According to rev-vdW-DF2, the reaction Cu(P(CH3)3)Cp(g) + 2 [AlH(CH3)2]2(g) → CuAl(s) + Al(CH3)2Cp(g) + 2 Al(CH3)3(g) + P(CH3)3(g) + 2 H2(g) (remark: this method missed its lab check, putting depositions too far uphill) has an electronic reaction energy of 0.20 eV, a reaction free energy with each gas at 1 bar (200 °C) of -1.93 eV, a reaction free energy with each gas at 1 bar (300 °C) of -2.33 eV and a reaction free energy with each gas at 1 bar (400 °C) of -2.73 eV.
At the HSE06 hybrid DFT level, F on O's site in amorphous Ga2O3 (at an O site originally bonded to Ga at 1.83 Å, Ga at 1.91 Å, Ga at 1.92 Å) (remark: a learned potential made the glass; not checked against measurements; one site in one model) shows a Fermi level, counted upwards from the conduction band minimum, at which the ion takes two electrons and parts into a neutral O vacancy and a distant ion (charge +1) of -0.26 eV.
According to HSE06 on r2SCAN+rVV10 geometries, h-BN-like GaN with 33.3% Lu substitution on the cation sublattice, layers constrained to be planar (pinned to the wurtzite polymorph's (0001) surface mesh, biaxial in-plane strain of +3%, cation disorder from a single Ga₃₂Lu₁₆N₄₈ SQS) (remark: this method missed its lab check) has a calculated band gap (counting any defect levels) of 2.38 eV.
According to rev-vdW-DF2, an Al(CH₃)₂Cl adsorbate on Al-terminated Al₃Ta(110) bearing 5.7 I atoms nm⁻² (slab cell with a surface area of 1.4 nm²) (remark: this method missed its lab check on clean surfaces) has an adsorption energy (negative if bound) of -1.01 eV.
According to PBEsol ΔSCF on r2SCAN+rVV10 geometries, an F atom (bonded to B) of intact adsorbed BF3 on clean monoclinic ZrO₂(1̄11) surface (surface coverage 0.75 nm⁻²) (remark: its lab check passed, but had no case like this) has a core-level F 1s binding energy (from the vacuum level of the adsorbate-free surface, calibrated to one measured line) of 691.05 eV.
According to DD-PBE0 on HSE06 geometries, a complex of oxygen-site fluorine and oxygen-site fluorine in ferroelectric orthorhombic hafnium(IV) oxide (charge +1, spin 1/2, on the O site with 3 Hf at a mean 2.10 Å and the O site with 3 Hf at a mean 2.10 Å, about C1 symmetry, nucleus: Hf with 7 O at 2.06 to 2.23 Å, 3.33 Å from the atom with the most spin) (remark: this charge is never the stable one; the electron may be partly the host's own) has a net spin on the atom (in its Voronoi cell) of 0.065 electrons.
According to HISS, Nb_Hf defect near the interface between amorphous HfO₂ and the amorphous SiO₂ beneath it (0.2 Å from interface 2 in a-HfO₂, coordinated by 7 O) (remark: one site in one model; shallow levels aren't counted; includes a wider rearrangement of the stack) has a stable charge with the Fermi level at the VBM of amorphous HfO2 of 1 e and a stable charge with the Fermi level at the CBM of amorphous HfO2 of -4 e.
According to ωB97M-V//ωB97X-D3(BJ), the gas-phase protolysis SiH(N(CH3)2)(OH)2 + H2O → Si(N(CH3)2)(OH)3 + H2 has a reaction enthalpy at 298 K of -109.3 kJ/mol, a Gibbs energy of reaction at 100 °C and 1 bar of -96.3 kJ/mol, a Gibbs energy of reaction at 200 °C and 1 bar of -93.2 kJ/mol, a Gibbs energy of reaction at 300 °C and 1 bar of -90.5 kJ/mol and a Gibbs energy of reaction at 400 °C and 1 bar of -88.0 kJ/mol.
At the PBEsol ΔSCF on HSE06 geometries level, an N atom (bonded to 3 Si at 1.75 to 1.77 Å; 3.6 Å from the defect's centre; 0.9 Å into the 4H-SiC from the interface) at interstitial H (charge -1; 3.8 Å into the 4H-SiC from the interface) in a stack of nitrided 4H-SiC(112̄0)/SiO₂ stack (remark: atoms' shifts narrowly missed their lab check; one small model of the interface) shows a core-level N 1s binding-energy shift (relative to the same atom without the defect) of -0.45 eV, an initial-state part of the N 1s shift (relative to the same atom without the defect) of -0.44 eV and a final-state (screening) part of the N 1s shift (relative to the same atom without the defect) of -0.01 eV.
According to r2SCAN meta-GGA, Sn migration by the interstitial mechanism in ZrSi2 (Cmcm) (axes c < a < b) (remark: not checked against measurements) has a migration barrier (within the (010) plane) of 2.01 eV, a migration barrier (in all three dimensions) of 2.95 eV and a solution energy at the highest saddle (against bulk Sn) of 5.84 eV.
According to PBEsol on r2SCAN+rVV10 geometries, (0001)-oriented wurtzite-type AlN between Ru(0001) electrodes at zero bias (8 cation planes thick, hcp Ru strained to fit the film, abrupt single-domain model, with 1/3 N added for each outermost cation at its top interface) (remark: not checked against measurements; such voltages were far off in lab checks, mostly with the wrong sign) has a built-in voltage (top electron barrier minus bottom, at zero displacement field) of -0.37 V.
At the r2SCAN meta-GGA level, a Zn atom (neighbours O at 1.93, 1.93 and 1.99 Å; H at 1.70 Å; nearest metal Ga at 2.95 Å; 1.7 Å from the defect) at interstitial H (charge -1; as H on metal; nearest metals Zn at 1.7 Å, Ga at 1.7 Å, Ga at 2.7 Å, Zn at 2.8 Å and Zn at 3.1 Å) in a-Ga-Zn-O (cation ratio Ga:Zn = 1:2) (remark: not checked against measurements; a learned potential made the glass; usually not the lowest form at this charge; without the cell's charged background, about 0.2 eV higher per unit of positive charge; with the core hole its sign may differ) shows an initial-state Zn 1s binding-energy shift (relative to its element's mean in the defect-free film) of 0.39 eV and an initial-state Zn 1s binding-energy shift (relative to the same atom without the defect) of -0.35 eV.
According to GGA-PBEsol, the band of the C-C stretch of CH bonded to two C and Ru (the higher in wavenumber of 2 such; 2 modes per cell) at the reacting site after the step RuCp2 → Ru(C5H5)* + C5H5* on bare Cu(111) (0.9 nm² cell) (remark: not checked against measurements; the product may have lower forms) has an infrared intensity (per cell, field normal to the surface) of 0.0 km/mol.
At the LAK on r2SCAN geometries level, an O atom (bonded to 1 In and 2 Ga; 2.96 Å from the defect) (the higher in coupling of 2 such) at an O vacancy (charge +2; the missing O was bonded to 1 In, 2 Ga and 1 Zn; nearest metals In at 2.4 Å, Ga at 2.5 Å, Zn at 2.7 Å, Ga at 2.8 Å and Zn at 3.2 Å) in amorphous In-Ga-Zn oxide (In:Ga:Zn = 1:4:1) (remark: such values missed their lab check; a learned potential made the glass; includes a lasting rearrangement of the glass) shows a quadrupole coupling C_Q of ¹⁷O of 5.90 MHz.
At the r2SCAN+rVV10 level, H diffusion along the coincidence interface of Ir(111) with two sheets of graphene (13:16 coincidence cell, 13.9° rotation, graphene strained -0.5% and -0.5%) (remark: the same calculation in r2SCAN missed its lab check; an idealized interface) shows an activation energy including any defect formation (along [-101]) of 0.09 eV, an activation energy including any defect formation (along [1-21]) of 0.09 eV, an activation energy in the easiest direction minus the bulk's of -0.25 eV and an activation energy in the easiest direction minus the bulk's, plus the segregation energy of -1.72 eV.
At the r2SCAN+rVV10 level, a C atom (in C2H5Zn; bonded to 3 H and C) of the adsorbed product of the step O-H* + ZnEt2 → O-ZnEt* + C2H6 on hydroxylated SnO₂(110) surface of rutile carrying 4.7 terminal plus 4.7 bridging OH per nm² (surface coverage 0.78 nm⁻²) (remark: the product may have lower forms) shows a shortest bond length C-H of 1.09 Å, a longest bond length C-H of 1.10 Å, a bond length C-C of 1.53 Å and a height above the adsorbate-free surface's top heavy atom of 2.3 Å.
According to LAK on r2SCAN geometries, an O atom (bonded to 3 In and 1 Zn; 3.81 Å from the defect) at an O vacancy holding one H (charge +1; as H on metal; the missing O was bonded to 2 In and 2 Zn; nearest metals Zn at 2.0 Å, In at 2.1 Å, In at 2.4 Å, Zn at 2.5 Å and Zn at 3.5 Å) in In-Ga-Zn oxide (amorphous, 2:1:3 metal atomic ratio) (remark: such values missed their lab check; a learned potential made the glass) has a quadrupole coupling C_Q of ¹⁷O of 2.12 MHz.
At the LAK on r2SCAN geometries level, an O atom (bonded to 2 Ga and 1 Zn; 2.89 Å from the defect) at interstitial H (charge -1; as H on metal; nearest metals Ga at 1.6 Å, Ga at 2.5 Å, Zn at 2.7 Å, Ga at 2.8 Å and Zn at 3.0 Å) in amorphous Ga-Zn oxide (Ga:Zn = 1:1) (remark: such values missed their lab check; a learned potential made the glass; usually not the lowest form at this charge; includes a lasting rearrangement of the glass) shows a quadrupole coupling C_Q of ¹⁷O of 4.97 MHz.
According to LC-ωPBE-D3(BJ)/SMD//B3LYP-D4, the cleavage by aqueous HF of the Zr–N bond in a Zr(OH)₃-NHZr(OH)₃ cluster modeling the oxidized surface of zirconium nitride (explicit solvation by 3 further H2O, 1 mol dm⁻³ etchant, mechanism in which the metal first coordinates the new ligand) (remark: this method missed its lab check; includes the metal's uptake of water; the metal may hold too few waters; forms with a further bridge, which can be much lower, were left out) has a Gibbs energy of the intermediate relative to the separated reactants (with the bond whole and a new group other than water on the metal, 25 °C) of -192.8 kJ/mol and a Gibbs energy of the second transition state relative to the separated reactants (Zr-N breaks, 25 °C) of -135.3 kJ/mol.
According to rev-vdW-DF2, the reaction SiH3CH3* → SiH2CH3* + H* on Co/Si-terminated CoSi(100) precovered with 4.3 PF3 per nm² (1.17 nm² cell) has a Si-H distance in the transition state (breaking bond) of 2.32 Å, a magnitude of the transition state's imaginary frequency (rigid slab) of 367 cm-1, a net Bader charge on the adsorbate in the transition state of 0.08 e and a zero-point correction to the forward barrier of -0.07 eV.
At the HSE06 hybrid DFT level, indium-site rhenium in bixbyite diindium trioxide (6-coordinate In site, mean In–O bond length 2.18 Å, spin-only moments 2 μB (charge +2) and 3 μB (charge +1), charge +2 in a higher-lying local minimum) (remark: such barriers missed their lab check, and real ones can be far lower) shows a classical capture barrier from the configuration-coordinate curves (electron capture at charge +2) of 0.01 eV and a Marcus capture barrier (electron capture at charge +2) of 0.00 eV.
At the GGA-PBEsol level, the band of the antisymmetric C-H stretch of CH3 bonded to Al and Ir (the higher in wavenumber of 2 such; one mode per cell) at the reacting site before the step Cl* + AlMe2* → AlMe2Cl (earlier: AlMe2Cl monomer dissociates at its bond to Cl) on bare Ir(111) (1.0 nm² cell) shows a mean length of the stretching bonds of 1.104 Å.
According to transition-state theory on r2SCAN+rVV10, one HCl molecule in amorphous GeS2 (remark: not checked against measurements; a learned potential made the glass; may hold only below about 10^4 Pa; for the intact gas, which may also react with the glass; may be too low, as a cell with no path isn't counted; uncertain by an order of magnitude or more; a real film may be far more permeable; in some cells the top is approximate, as no saddle converged) has a log10 of the permeability in mol/(m s Pa) (dilute gas, 25 °C, median over 4 cells) of -21.9.
According to r2SCAN+rVV10, a neutral As atom on N's site in AlN (0001) surface, H-covered (3/4 of top-layer atoms capped by H, 1.00 nm² supercell) has a mean length of the As atom's bonds to the host (in the sixth atomic layer) of 2.38 Å.